We ran RPBE on r²SCAN geometries on an Be atom occupying an Ta site in amorphous Ta<sub>50</sub>C<sub>25</sub>N<sub>25</sub> (site-averaged) (remark: not checked against measurements; a learned potential made the glass; only 1 site gave a value; sites were chosen for an easy hop of the host's atom) and found that its binding energy to a neighbouring Ta vacancy (positive if they attract) is 0.15 eV and its activation energy of the vacancy hop relative to Ta's own (barrier difference less binding) is -1.23 eV. When P on Ta's site in amorphous Cu50Ta50 (mean over sites) is calculated with RPBE on r²SCAN geometries (remark: not checked against measurements; a learned potential made the glass; some hops differ from the host atom's; only 1 site gave a value; sites were chosen for an easy hop of the host's atom), the binding energy to a neighbouring Ta vacancy (positive if they attract) is 0.00 eV. We ran DFT (r2SCAN) on an Nb atom occupying an Ta site in amorphous Ir<sub>45</sub>Ta<sub>55</sub> (site-averaged) (remark: not checked against measurements; a learned potential made the glass; only 2 sites gave a value; sites were chosen for an easy hop of the host's atom) and found that its binding energy to a neighbouring Ta vacancy (positive if they attract) is 0.09 eV and its barrier to hop into a neighbouring Ta vacancy is 0.46 eV.